Computed values

crystal & symmetry & system & functional & remark & result \\
\hline
monoclinic gallium sesquioxide & - & Mo substitutional on Ga, charge +1, spin 1, on the Ga site with 6 O at a mean 2.00 Å, about C1 symmetry, nucleus: Mo with 6 O at 1.94 to 2.11 Å, part of the defect and with the most spin & r2SCAN on HSE06 geometries & not checked against measurements & C$_Q$(⁹⁵Mo) 6.49 MHz \\
the aqueous oxidation of the Si-Ge bond of SiH3-GeH3 (a cluster model of SiGe) by H2O2 with NH3 & - & 3 further explicit waters, etchant at 1 mol/L, its parts already together, multistep oxidation & ωB97M-V/SMD//B3LYP-D4 & this method missed its lab check & E$_{elec}$(RC) rel. to isolated reactants -22.4 kJ mol⁻¹; electronic energy of the first transition state (Si-O bond formation) relative to the separated reactants 0.0 kJ mol⁻¹; electronic energy of INT (adduct) relative to infinitely separated reactants -9.2 kJ mol⁻¹; electronic energy of the second transition state relative to the separated reactants, Ge-O forms, Si-Ge breaks, O-O breaks and H transfer 27.0 kJ mol⁻¹; electronic energy of the exit-channel complex relative to the separated-reactant asymptote -455.3 kJ mol⁻¹ \\
amorphous ternary oxide containing indium and gallium in a mole ratio of 2 to 1 & - & O atom (bonded to 4 In; 3.01 Å from the defect) at interstitial H (charge -1; as a hydroxyl; nearest metals Ga at 2.4 Å, In at 2.5 Å, In at 2.7 Å, In at 2.7 Å and In at 2.8 Å) & r²SCAN & not checked against measurements; a learned potential made the glass; metals trap two of the electrons, and in HSE06 such forms are almost never as stable as charge +1; without the cell's charged background, about 0.2 eV higher per unit of positive charge; with the core hole its sign may differ & initial-state ΔBE(O 1s) vs. the O mean in the defect-free film -0.20 eV; initial-state oxygen 1s core-electron binding energy minus that of the same atom without the defect -0.31 eV \\
amorphous SiO$_2$ surface model (OH coverage = 4.1 nm⁻²) & - & band of the N-C stretch of CH3 bonded to N (mixed with the N-C stretch of CH2 bonded to C and N; one mode per cell) at the reacting site after the step O-H* + (O)2Hf(NEtMe)2* → (O)3Hf(NEtMe)* + HNEtMe (earlier: Hf(NEtMe)4 binds at O-H and loses NEtMe as HNEtMe, then the grafted group loses NEtMe as HNEtMe to another O-H), simulation cell of 1.5 nm² & rev-vdW-DF2 & one small patch, and a learned potential made the glass; the product may have lower forms & d$_{avg}$ of the bonds involved in the stretching mode 1.458 Å \\
aqueous conversion of [Bi(CH3N5)2(OH)2(H2O)2]⁺ (octahedral, singlet, ligand bound by 2 ring N, protonated at ring N ×2) to [Bi(CH2N5)(CH3N5)(OH)(H2O)3]⁺ (octahedral, singlet, ligand bound by 2 ring N, protonated at ring N) & - & balanced by liquid water; ligand, in any protonation state: 5-aminotetrazolate & ωB97M-V/SMD//B3LYP-D4 with 12 explicit outer waters and a learned potential's vibrations & not checked against measurements; unsure by about 10 kJ/mol & standard Gibbs energy change at 25 °C 14.0 kJ mol⁻¹ \\
amorphous ternary oxide containing indium and zinc in a mole ratio of 1 to 2 & - & O atom (bonded to 1 In and 3 Zn; 2.96 Å from the defect) at an O vacancy holding one H (charge -1; as H on metal; the missing O was bonded to 2 In and 2 Zn; nearest metals In at 1.9 Å, Zn at 2.1 Å, Zn at 2.1 Å, In at 2.2 Å and Zn at 3.5 Å) & r²SCAN & such values missed their lab check; a learned potential made the glass; it may ionize in a larger cell; metals trap two of the electrons, and in HSE06 such forms are almost never as stable as charge +1 & oxygen-17 quadrupolar coupling C_Q 1.31 MHz; EFG asymmetry parameter η 0.57 \\
an O vacancy with added H and F near the interface of orthorhombic Hf0.5Zr0.5O2(100) on amorphous SiO2 & - & 0.7 Å into the orthorhombic Hf0.5Zr0.5O2 from interface 1 & HISS & one site in one model; not checked against measurements & E$_b$ (>0 bound, free-atom H and F reference), q = +1 conserved 7.42 eV; binding energy (positive if bound) relative to a free H atom and a free F atom (Fermi level at the CBM of orthorhombic Hf0.5Zr0.5O2) 10.09 eV \\
sphalerite-structure Al$_{0.75}$Sc$_{0.25}$N:(Ca,Hf) with 8.33 at.% Ca and 8.33 at.% Hf relative to all cations & - & fully relaxed Al$_{28}$Sc$_{12}$Hf$_4$Ca$_4$N$_{48}$ supercell, one special quasi-random structure & PBEsol & not checked against measurements & ΔE relative to wurtzite 118.2 meV per formula unit \\
MoO2Br2 adsorbed on Si-terminated Mo5Si3(110) & - & - & rev-vdW-DF2 & - & nearest surface Si distance from adsorbate Mo 2.50 Å; minimum Mo-Mo bond length between adsorbate and surface 2.89 Å; nearest surface Mo distance from adsorbate Br 2.67 Å; nearest surface Si distance from adsorbate O 1.66 Å; Mo–Br bond length in the adsorbate 2.67 Å; Mo–O bond length in the adsorbate 2.00 Å \\
amorphous mixed oxide of indium, gallium and zinc in the atomic proportions 4:1:1 & - & Ga atom (bonded to 4 O; 3.82 Å from the defect) at an O vacancy (charge 0; the missing O was bonded to 2 In and 1 Ga; nearest metals Ga at 1.6 Å, In at 1.8 Å, In at 2.5 Å, In at 3.3 Å and In at 3.5 Å) & HSE06 on r2SCAN geometries & such values missed their lab check; a learned potential made the glass; the sign means little, as η is near 1 & ⁷¹Ga C_Q 8.2 MHz \\
Al4Sb3As & P-43m & interstitial Ti, an ordered alloy, with the pure elements as reservoirs & r2SCAN+rVV10 with HSE06 band edges & a lower state may be missing; not checked against measurements & defect formation enthalpy with the Fermi energy at midgap 0.52 eV; equilibrium charge state for a mid-gap Fermi level 1 e \\
ZrO$_2$ with the monoclinic P21/c structure and dual cation substitution by Sr (6.25%) and Nb (12.5%) & - & fully relaxed Zr$_{26}$Nb$_4$Sr$_2$O$_{64}$ supercell, one special quasi-random structure & r2SCAN+rVV10 & not checked against measurements & shortest cell edge in the pseudocubic setting 5.142 Å; pseudocubic lattice parameter b$_{pc}$, with a$_{pc}$ ≤ b$_{pc}$ ≤ c$_{pc}$ 5.242 Å; pseudocubic long-axis length 5.283 Å \\